Calculated properties

According to r²SCAN, an H atom (neighbours Ga at 1.60 Å (which has 3 O), Zn at 1.82 Å (4 O); nearest O at 2.50 and 2.62 Å) at interstitial H (charge -1; as H on metal; nearest metals Ga at 1.6 Å, Zn at 1.8 Å, Zn at 2.9 Å, Ga at 3.1 Å and Zn at 3.5 Å) in am-InGaZnO4 (remark: such values missed their lab check, which had only other elements; a learned potential made the glass; usually not the lowest form at this charge; includes a lasting rearrangement of the glass) has a quadrupole coupling C_Q of ²H of 0.059 MHz and a field-gradient asymmetry η of 0.49.